Computed values

| compound | symmetry | system | method | remark | result |
|---|---|---|---|---|---|
| C₂₂H₁₇N | C2 | - | HSE06+D3 | - | shortest distance from H to its first shell of neighbours 1.079 Å; longest distance from H to its first shell of neighbours 1.083 Å |
| Ti₂MnIr₂PdAl₂ | P4̄m2 | +2.4% (001) biaxial strain | MACE-MPA-0 (machine-learned potential) | - | volume 14.4 Å³/atom |
| Eu₃ScPt₄ | P4/mmm | - | r2SCAN | - | bulk modulus 90 GPa |
| Fe₂Rh₅Ni | I4/mmm | - | r2SCAN | doubtful | volume 13.1 Å³/atom |